First-principles data

Formula & Symmetry & System & Theory & Remark & Surface energy [J/m²] \\
\hline
BaLa3LuSi3O13 & P63 & (10-10) slab & DFT-r2SCAN & - & 1.35 \\
rubidium hexafluoroplumbate (Rb2PbF6) & P-3m1 & (10-10) slab & DFT-r2SCAN & - & 0.21 \\
PtTe & P63mc & (0001) slab & r2SCAN+D4 & - & 0.23 \\
Ni2BeAl & Fm-3m & (110) slab, no spin & DFT-r2SCAN & - & 1.99 \\
cadmium germanium phosphide chalcopyrite & - & (100) slab & DFT-r2SCAN & - & 0.82 \\
Cu2O & Pn-3m & (111) surface & DFT-r2SCAN & - & 0.84 \\
RbPbNb3MoO12 & R3m & (10-11) slab & DFT-r2SCAN & may be polar & 0.70 \\
RuBe3 & Pmma & (310) slab & DFT-r2SCAN & may be polar & 2.80 \\